Task: estimate the LAK result for a (110) film of Y2Si2O7 (about 11 Å thick, with Se for the outermost O).
Answer: ionization energy 6.82 eV